Computed values

r²SCAN+rVV10 run on Bi2PdSr6 in P-62m finished: average QTAIM charge of Sr = 1.21 e, average QTAIM charge of Pd = -2.93 e, average QTAIM charge of Bi = -2.15 e
r²SCAN run on YTiSi3 in P63/mmc finished: average QTAIM charge of Y = 1.74 e, average QTAIM charge of Ti = 1.16 e, average QTAIM charge of Si = -0.97 e